Simulation summary

The reaction O-H* + Mo(C6H6)2 → O-Mo(C6H6)(C6H6·H)* on amorphous Ta2O5 with 4.7 OH per 100 Å² of surface (1.27 nm² cell, gas at 10 Pa) was studied in transition-state theory on optB88-vdW//r²SCAN+rVV10 (remark: r2SCAN+rVV10 missed its lab check on sticking probabilities; a lower path may exist; a structure isn't fully relaxed; one patch of a glass that a learned potential made; the slab has a lower form), where its log10 of the forward turnover frequency in s⁻¹ at 250 °C, neglecting the reverse reaction equals 0.0.
The reaction MoCl5 → MoCl4* + Cl* at a full inhibitor layer of thiophene (bound by thiophene → C4H3S* + ½ H2; 3.9 per nm²), less one molecule per cell, on clean (100) surface of TiN (1.78 nm² cell, gas at 10 Pa) was studied in transition-state theory on r²SCAN+rVV10 (remark: not checked against measurements; its electronic state is in doubt; with estimated vibrations), where its log10 of the forward turnover frequency in s⁻¹ at 400 °C, neglecting the reverse reaction equals 4.1.
The reaction [C5H7O2]* + Zr(NMe2)4 → NMe2* + [C5H7O2]Zr(NMe2)3* (Zr(NMe2)4 = tetrakis(dimethylamido)zirconium) at a full inhibitor layer of acetylacetone (enol) (bound by Hacac → C5H7O2* + ½ H2; 2.7 per nm²), less one molecule per cell, on bare Cu(111) surface (1.48 nm² cell, gas at 10 Pa) was studied in transition-state theory on optB88-vdW//r²SCAN+rVV10 (remark: not checked against measurements; from a constrained structure, not a true saddle; with estimated vibrations), where its log10 of the forward turnover frequency in s⁻¹ at 250 °C, neglecting the reverse reaction equals 4.1.
The reaction CF3COOH → C2O2F3* + H* on amorphous Al2O3 with 7.2 OH per 100 Å² of surface (1.11 nm² cell, gas at 10 Pa) was studied in transition-state theory on ωB97M-V//r²SCAN+rVV10 (remark: r2SCAN+rVV10 missed its lab check on sticking probabilities; no saddle was found; one patch of a glass that a learned potential made; the slab has a lower form), where its log10 of the forward turnover frequency in s⁻¹ at 250 °C, neglecting the reverse reaction equals 4.3.
The reaction [C2H5O]* + MoO2Cl2 → Cl* + [C2H5O]MoO2Cl* at a full inhibitor layer of ethanol (bound by EtOH → C2H5O* + ½ H2; 5.7 per nm²), less one molecule per cell, on bare Ru(0001) surface (1.57 nm² cell, gas at 10 Pa) was studied in transition-state theory on optB88-vdW//r²SCAN+rVV10 (remark: not checked against measurements; the adsorbed precursor is ionized, so this holds only at about one per cell; with estimated vibrations), where its log10 of the forward turnover frequency in s⁻¹ at 400 °C, neglecting the reverse reaction equals 4.2.
Within transition-state theory on HSE06-D3(BJ)//r²SCAN+rVV10, the reaction O-H* + Mo(C6H6)2 → O-Mo(C6H6)(C6H6·H)* at a full inhibitor layer of (dimethylamino)trimethylsilane (bound by SiMe3(NMe2) + H* → SiC3H9* + C2H7N; 2.8 per nm²) on amorphous SiO2 with 4.1 OH per 100 Å² of surface (1.45 nm² cell, gas at 10 Pa) (remark: not checked against measurements; a spectator ligand has slipped on or left its metal; a structure isn't fully relaxed; one patch of a glass that a learned potential made; the slab has a lower form; with estimated vibrations) is found to have a log10 of the forward turnover frequency in s⁻¹ at 250 °C, neglecting the reverse reaction of -29.2.
Within transition-state theory on r²SCAN+rVV10, the reaction pyridine → C5H5N(H)* (in which the surface's O-H bond parts, with what it took from the surface in brackets) on amorphous WO3 with 4.1 OH/nm² (model of the native oxide on W) (1.46 nm² cell, gas at 10 Pa) (remark: this method missed its lab check on sticking probabilities; no saddle was found; one patch of a glass that a learned potential made) is found to have a log10 of the forward turnover frequency in s⁻¹ at 250 °C, neglecting the reverse reaction of 4.4.
The reaction MoCl5 → MoCl4* + Cl* at a full inhibitor layer of N,N-dimethylaniline (bound by PhNMe2 → C8H10N* + ½ H2; 2.0 per nm²) on bare Mo(110) (1.54 nm² cell, gas at 10 Pa) was studied in transition-state theory on optB88-vdW//r²SCAN+rVV10 (remark: not checked against measurements; with estimated vibrations), where its log10 of the forward turnover frequency in s⁻¹ at 400 °C, neglecting the reverse reaction equals 4.1.
Within transition-state theory on HSE06-D3(BJ)//r²SCAN+rVV10, the reaction MoCl5 → MoCl4* + Cl* at a full inhibitor layer of 3-hexyne (bound by hexyne + H* → C6H11*; 2.7 per nm²) on amorphous MoO3 slab with a surface OH density of 4.1 per nm², modeling the native oxide on molybdenum (1.46 nm² cell, gas at 10 Pa) (remark: not checked against measurements; an unconfirmed saddle; its electronic state is in doubt; may be too low, as electrons probably enter the slab's coarsely sampled conduction band; one patch of a glass that a learned potential made; with estimated vibrations) is found to have a log10 of the forward turnover frequency in s⁻¹ at 400 °C, neglecting the reverse reaction of 4.0.
The reaction butanal → C4H8O* (in which its C bonds to the surface's O) on hydroxylated m-ZrO2(-111) slab carrying 4.5 bridging OH per nm² (1.33 nm² cell, gas at 10 Pa) was studied in transition-state theory on rev-vdW-DF2//r²SCAN+rVV10 (remark: this method missed its lab check on sticking probabilities; a higher saddle may lie on the way; includes a rearrangement of the surface; no saddle was found), where its log10 of the forward turnover frequency in s⁻¹ at 250 °C, neglecting the reverse reaction equals 4.4.
Within transition-state theory on r²SCAN+rVV10, the reaction MoOF4 → MoOF3* + F* on bare Co(0001) surface (0.84 nm² cell, gas at 10 Pa) (remark: this method missed its lab check on sticking probabilities; no saddle was found; the adsorbed molecule has a nearly broken bond) is found to have a log10 of the forward turnover frequency in s⁻¹ at 250 °C, neglecting the reverse reaction of 4.2.
The reaction BuPO3H2 → PC4H10O3* + H* (BuPO3H2 = butylphosphonic acid) on AlN(0001) slab in which three of every four top aluminum atoms carry NH2 and the fourth carries NH3 (1.00 nm² cell, gas at 10 Pa) was studied in transition-state theory on ωB97M-V//r²SCAN+rVV10 (remark: r2SCAN+rVV10 missed its lab check on sticking probabilities; no saddle was found; the polar slab has an unscreened field), where its log10 of the forward turnover frequency in s⁻¹ at 250 °C, neglecting the reverse reaction equals 4.3.
The reaction AlMe3 → AlMe2* + Me* (AlMe3 = trimethylaluminium) at a full inhibitor layer of (dimethylamino)trimethylsilane (bound by SiMe3(NMe2) → SiC5H14N* + ½ H2; 2.0 per nm²) on bare W(110) surface (1.48 nm² cell, gas at 10 Pa) was studied in transition-state theory on r²SCAN+rVV10 (remark: not checked against measurements; with estimated vibrations), where its log10 of the forward turnover frequency in s⁻¹ at 250 °C, neglecting the reverse reaction equals 4.4.
Within transition-state theory on rev-vdW-DF2//r²SCAN+rVV10, the reaction MeSO3H → CH3SO3* + H* (MeSO3H = methanesulfonic acid) on amorphous Si3N4 with 4.3 NH2 and 4.3 NH per 100 Å² of surface (1.16 nm² cell, gas at 10 Pa) (remark: this method missed its lab check on sticking probabilities; its edge-sharing tetrahedra may be unusually reactive; no saddle was found; one patch of a glass that a learned potential made; the slab has a lower form) is found to have a log10 of the forward turnover frequency in s⁻¹ at 250 °C, neglecting the reverse reaction of 4.4.
The reaction MoCl5 → MoCl4* + Cl* on bare Ta(110) surface (1.23 nm² cell, gas at 10 Pa) was studied in transition-state theory on rev-vdW-DF2//r²SCAN+rVV10 (remark: this method missed its lab check on sticking probabilities; a lower, reacted state exists; no saddle was found; the path is probably at a poor site), where its log10 of the forward turnover frequency in s⁻¹ at 250 °C, neglecting the reverse reaction equals 4.1.
The reaction SiMe3(NMe2) → SiC5H15N(H)* (in which the surface's O-H bond parts, with what it took from the surface in brackets; SiMe3(NMe2) = (dimethylamino)trimethylsilane) on GaN(0001) slab in which three of every four top gallium atoms carry OH and the fourth carries H2O (1.05 nm² cell, gas at 10 Pa) was studied in transition-state theory on rev-vdW-DF2//r²SCAN+rVV10 (remark: this method missed its lab check on sticking probabilities; no saddle was found; the polar slab has an unscreened field; the slab has a lower form), where its log10 of the forward turnover frequency in s⁻¹ at 250 °C, neglecting the reverse reaction equals 4.2.
The reaction MoO2Cl2 → MoO2Cl* + Cl* on bare amorphous HfO2 substrate (1.19 nm² cell, gas at 10 Pa) was studied in transition-state theory on optB88-vdW//r²SCAN+rVV10 (remark: r2SCAN+rVV10 missed its lab check on sticking probabilities; no saddle was found; one patch of a glass that a learned potential made; the path is probably at a poor site), where its log10 of the forward turnover frequency in s⁻¹ at 250 °C, neglecting the reverse reaction equals 4.2.
The reaction Ru(tmm)(CO)3 → Ru(tmm)(CO)2* + CO* (Ru(tmm)(CO)3 = tricarbonyl(trimethylenemethane)ruthenium) at a full inhibitor layer of 3-hexyne (bound by hexyne → C6H9* + H*; 2.6 per nm²), less one molecule per cell, on clean C54-TiSi2(001) (1.57 nm² cell, gas at 10 Pa) was studied in transition-state theory on optB88-vdW//r²SCAN+rVV10 (remark: not checked against measurements; the slab has a lower form; with estimated vibrations), where its log10 of the forward turnover frequency in s⁻¹ at 250 °C, neglecting the reverse reaction equals 4.2.
The reaction HfCl4 → HfCl3* + Cl* at a full inhibitor layer of bis(dimethylamino)dimethylsilane (bound by SiMe2(NMe2)2 + H* → SiC4H12N* + C2H7N; 1.9 per nm²) on non-crystalline RuO2 skin on Ru(0001) carrying 3.8 OH groups per nm² (native oxide of ruthenium, modelled) (1.57 nm² cell, gas at 10 Pa) was studied in transition-state theory on r²SCAN+rVV10 (remark: not checked against measurements; one patch of a glass that a learned potential made; with estimated vibrations), where its log10 of the forward turnover frequency in s⁻¹ at 250 °C, neglecting the reverse reaction equals 4.1.